First-principles data

Pd1 Se4 Ti1 in P2/m | r2SCAN+rVV10 | Pd–Se nearest-neighbor distance 2.52 angstrom | Ti–Se nearest-neighbor distance 2.54 angstrom
CaCu6Sn6 in Immm | r²SCAN | Cu–Sn nearest-neighbor distance 2.74 angstrom | Ca–Sn nearest-neighbor distance 3.04 angstrom
Am<sub>4</sub>S<sub>7</sub> in P-42m, No. 111 | r²SCAN | shortest S–S distance 2.77 angstrom | Am–S nearest-neighbor distance 2.84 angstrom
BaHgMnBr<sub>4</sub> in P2<sub>1</sub>/m, No. 11 | r2SCAN+U+rVV10 | Mn–Br nearest-neighbor distance 2.47 angstrom | Hg–Mn nearest-neighbor distance 2.99 angstrom | Ba–Br nearest-neighbor distance 3.20 angstrom
Sr<sub>12</sub>Pd<sub>5</sub>In in Immm, No. 71 | r²SCAN | shortest Pd–Pd distance 2.80 angstrom | Sr–Pd nearest-neighbor distance 3.03 angstrom | Sr–In nearest-neighbor distance 3.67 angstrom
C9H15N5O3 in P-1 | r2SCAN+rVV10 | H–O nearest-neighbor distance 0.97 angstrom | H–N nearest-neighbor distance 1.02 angstrom | C–H nearest-neighbor distance 1.08 angstrom | C–O nearest-neighbor distance 1.22 angstrom | O–N nearest-neighbor distance 1.27 angstrom | C–N nearest-neighbor distance 1.33 angstrom
Hf<sub>4</sub>Fe<sub>2</sub>In<sub>5</sub> in P2/m, No. 10 | r²SCAN | shortest Fe–Fe distance 2.55 angstrom | Hf–Fe nearest-neighbor distance 2.58 angstrom | Fe–In nearest-neighbor distance 2.80 angstrom | shortest In–In distance 2.99 angstrom
Pd7GeAs2 in I4/mmm | r²SCAN | Pd–As nearest-neighbor distance 2.50 angstrom | Pd–Ge nearest-neighbor distance 2.78 angstrom | shortest Pd–Pd distance 2.78 angstrom
SrCaH<sub>2</sub>Cl<sub>2</sub> in P4mm, No. 99 | r²SCAN | Ca–H nearest-neighbor distance 2.37 angstrom | Sr–H nearest-neighbor distance 2.45 angstrom | Ca–Cl nearest-neighbor distance 2.99 angstrom | Sr–Cl nearest-neighbor distance 3.01 angstrom
Ca<sub>3</sub>Au<sub>2</sub>Al<sub>4</sub> in C2/m, No. 12 | r²SCAN | Au–Al nearest-neighbor distance 2.53 angstrom | Ca–Au nearest-neighbor distance 3.11 angstrom | Ca–Al nearest-neighbor distance 3.19 angstrom
Pd<sub>4</sub>Pt<sub>5</sub>Ag<sub>2</sub> in C2/m, No. 12 | r²SCAN | shortest Pd–Pd distance 2.68 angstrom | Pd–Pt nearest-neighbor distance 2.71 angstrom | shortest Pt–Pt distance 2.71 angstrom | shortest Ag–Ag distance 2.73 angstrom
Gd<sub>2</sub>Mg<sub>3</sub>Ni<sub>2</sub> in Cmmm, No. 65 | r²SCAN | shortest Ni–Ni distance 2.49 angstrom | Gd–Ni nearest-neighbor distance 2.79 angstrom | Mg–Ni nearest-neighbor distance 2.84 angstrom | shortest Mg–Mg distance 3.17 angstrom
ZnMnSeS in R3m, No. 160 | r²SCAN | Zn–S nearest-neighbor distance 2.34 angstrom | Mn–S nearest-neighbor distance 2.41 angstrom | Zn–Se nearest-neighbor distance 2.45 angstrom
RbGaH<sub>2</sub>AsO<sub>4</sub>F<sub>3</sub> in C2/c, No. 15 | r²SCAN | H–O nearest-neighbor distance 0.99 angstrom | H–F nearest-neighbor distance 1.61 angstrom | As–O nearest-neighbor distance 1.67 angstrom | Ga–F nearest-neighbor distance 1.88 angstrom | Rb–O nearest-neighbor distance 2.85 angstrom
SrCaSn<sub>2</sub> in P4/mmm, No. 123 | r²SCAN | Ca–Sn nearest-neighbor distance 3.45 angstrom | Sr–Sn nearest-neighbor distance 3.45 angstrom
Y<sub>3</sub>Ir<sub>2</sub>PdIn<sub>2</sub>Sn in Amm2, No. 38 | r²SCAN | Pd–Sn nearest-neighbor distance 2.73 angstrom | Pd–In nearest-neighbor distance 2.77 angstrom | Ir–Sn nearest-neighbor distance 2.81 angstrom | Y–Ir nearest-neighbor distance 2.98 angstrom
Sr<sub>2</sub>CoInO<sub>5</sub> in Cmc2<sub>1</sub>, No. 36 | r2SCAN+U | Co–O nearest-neighbor distance 1.77 angstrom | In–O nearest-neighbor distance 2.19 angstrom | Sr–O nearest-neighbor distance 2.47 angstrom
C<sub>7</sub>H<sub>9</sub>NO<sub>4</sub>S in P-1, No. 2 | r2SCAN+rVV10 | H–N nearest-neighbor distance 1.03 angstrom | C–H nearest-neighbor distance 1.08 angstrom | C–O nearest-neighbor distance 1.34 angstrom | shortest C–C distance 1.38 angstrom | O–S nearest-neighbor distance 1.45 angstrom
Ti<sub>4</sub>Ni<sub>15</sub>Sb in P4/mmm, No. 123 | r²SCAN | shortest Ni–Ni distance 2.51 angstrom | Ti–Ni nearest-neighbor distance 2.51 angstrom | Ni–Sb nearest-neighbor distance 2.54 angstrom
Sr<sub>3</sub>LaIr<sub>8</sub> in R3m, No. 160 | r²SCAN | shortest Ir–Ir distance 2.71 angstrom | Sr–Ir nearest-neighbor distance 3.17 angstrom | La–Ir nearest-neighbor distance 3.18 angstrom
TiMo<sub>3</sub>Mn<sub>2</sub>B<sub>4</sub> in Amm2, No. 38 | r²SCAN | shortest B–B distance 1.80 angstrom | Mn–B nearest-neighbor distance 2.33 angstrom | Mo–B nearest-neighbor distance 2.33 angstrom | Ti–B nearest-neighbor distance 2.34 angstrom
MgAg<sub>2</sub> in Cmcm, No. 63 | r²SCAN | Mg–Ag nearest-neighbor distance 2.84 angstrom | shortest Ag–Ag distance 2.86 angstrom
Rb<sub>2</sub>LiPuI<sub>5</sub> in Cmc2<sub>1</sub>, No. 36 | r2SCAN+U | Li–I nearest-neighbor distance 2.69 angstrom | Pu–I nearest-neighbor distance 3.21 angstrom | Rb–I nearest-neighbor distance 3.62 angstrom
Fe2 I8 Ir1 in Cm | r2SCAN+U+rVV10 | Fe–I nearest-neighbor distance 2.51 angstrom | Ir–I nearest-neighbor distance 2.68 angstrom